4H-silicon carbide, Si-site Os (Os_Si), 4H polytype, charge +1, spin 1/2, on the quasi-cubic site of Si, about Cs symmetry, nucleus: Si with 4 C at 1.87 to 1.91 Å, 3.09 Å from the atom with the most spin, mean of 2 alike by HSE06 (remark: the isotropic part lacks core polarization) → isotropic ²⁹Si hyperfine coupling a -34.4 MHz, axial ²⁹Si hyperfine coupling b (A∥ = a + 2b) -3.94 MHz
silicon-I, vanadium in an interstitial position next to a substitutional Au impurity, charge -1, spin 3/2, about C3v symmetry, nucleus: Si with 4 Si at 2.34 to 2.36 Å, 5.97 Å from the atom with the most spin, mean of 3 alike by PBEsol on HSE06 geometries (remark: sensitive to the k-mesh; the isotropic part lacks core polarization) → isotropic ²⁹Si hyperfine coupling a -6.52 MHz, axial ²⁹Si hyperfine coupling b (A∥ = a + 2b) -0.54 MHz
zirconium silicate in I4₁/amd, #141, Si-site P next to O-site N (P_Si–N_O), charge +1, spin 1/2, about Cs symmetry, nucleus: Si with 4 O at 1.62 to 1.63 Å, 3.55 Å from the atom with the most spin, mean of 2 alike by HSE06 (remark: the isotropic part lacks core polarization) → isotropic ²⁹Si hyperfine coupling a 0.84 MHz, axial ²⁹Si hyperfine coupling b (A∥ = a + 2b) -0.34 MHz
alpha-quartz silica, K in an interstitial position next to Si-site B (Kᵢ–B_Si), charge +1, spin 1/2, about C1 symmetry, nucleus: Si with 4 O at 1.59 to 1.65 Å, 1.65 Å from the atom with the most spin by DD-PBE0 on HSE06 geometries (remark: the isotropic part lacks core polarization) → isotropic ²⁹Si hyperfine coupling a 36.9 MHz, axial ²⁹Si hyperfine coupling b (A∥ = a + 2b) -0.77 MHz
beta-Si3N4 in P63/m, vanadium (V, which isn't a vacancy) on Si's site, charge 0, spin 1/2, about Cs symmetry, nucleus: Si with 4 N at 1.71 to 1.74 Å, 2.96 Å from the atom with the most spin, mean of 2 alike by PBEsol on HSE06 geometries (remark: the isotropic part lacks core polarization) → isotropic ²⁹Si hyperfine coupling a -30.9 MHz, axial ²⁹Si hyperfine coupling b (A∥ = a + 2b) -1.95 MHz
HfSiO4 in I41/amd, F on O's site next to interstitial H, charge -1, spin 1/2, about C1 symmetry, nucleus: Si with 4 O at 1.62 to 1.63 Å, 2.98 Å from the atom with the most spin by DD-PBE0 on HSE06 geometries (remark: this charge is never the stable one; the isotropic part lacks core polarization) → isotropic ²⁹Si hyperfine coupling a -8.26 MHz, axial ²⁹Si hyperfine coupling b (A∥ = a + 2b) -0.37 MHz
zinc-blende SiGe in F4̄3m, #216, Si-site Mn (Mn_Si), an ordered alloy, charge -1, spin 2, about Cs symmetry, nucleus: Si with 4 Ge at 2.37 to 2.41 Å, 3.95 Å from the atom with the most spin, mean of 2 alike by HSE06 (remark: may be spin-contaminated; the isotropic part lacks core polarization) → isotropic ²⁹Si hyperfine coupling a -4.98 MHz, axial ²⁹Si hyperfine coupling b (A∥ = a + 2b) -0.39 MHz
baddeleyite (zirconia), Zr-site Ti next to Zr-site Si (Ti_Zr–Si_Zr), charge -1, spin 1/2, about C1 symmetry, nucleus: Si with 4 O at 1.64 to 1.71 Å and 1 Ti at 2.84 Å, part of the defect, 2.84 Å from the atom with the most spin by PBEsol on HSE06 geometries (remark: the isotropic part lacks core polarization) → isotropic ²⁹Si hyperfine coupling a -11.1 MHz, axial ²⁹Si hyperfine coupling b (A∥ = a + 2b) -0.50 MHz
wurtzite gallium nitride in P6₃mc, #186, Ga-site Si next to Ga-site Li (Si_Ga–Li_Ga), charge 0, spin 1/2, about Cs symmetry, nucleus: Si with 4 N at 1.73 to 1.79 Å, part of the defect, 5.13 Å from the atom with the most spin by DD-PBE0 on HSE06 geometries (remark: the isotropic part lacks core polarization) → isotropic ²⁹Si hyperfine coupling a -0.21 MHz, axial ²⁹Si hyperfine coupling b (A∥ = a + 2b) -0.15 MHz
ferroelectric orthorhombic hafnium oxide, Hf-site Ti next to Hf-site Si (Ti_Hf–Si_Hf), charge +1, spin 1/2, about C1 symmetry, nucleus: Si with 6 O at 1.77 to 1.86 Å, part of the defect, 1.83 Å from the atom with the most spin by DD-PBE0 on HSE06 geometries (remark: a lower, rearranged state exists; the electron may be partly the host's own; the isotropic part lacks core polarization) → isotropic ²⁹Si hyperfine coupling a 26.6 MHz, axial ²⁹Si hyperfine coupling b (A∥ = a + 2b) -0.37 MHz
hexagonal boron nitride, B-site Si next to B-site Si (Si_B–Si_B), at the measured lattice, charge +1, spin 1/2, about C1 symmetry, nucleus: Si with 3 N at 1.69 to 1.71 Å, part of the defect and with the most spin by DD-PBE0 on HSE06 geometries (remark: the isotropic part lacks core polarization) → isotropic ²⁹Si hyperfine coupling a -872 MHz, axial ²⁹Si hyperfine coupling b (A∥ = a + 2b) -62.0 MHz
sinoite (disilicon dinitride oxide), O on the N site next to N-site C (O_N–C_N), charge +1, spin 1/2, about C1 symmetry, nucleus: Si with 2 O at 1.59 to 1.78 Å, 1 N at 1.69 Å and 1 C at 1.79 Å, 1.79 Å from the atom with the most spin by PBEsol on HSE06 geometries (remark: the isotropic part lacks core polarization) → isotropic ²⁹Si hyperfine coupling a 37.6 MHz, axial ²⁹Si hyperfine coupling b (A∥ = a + 2b) -1.40 MHz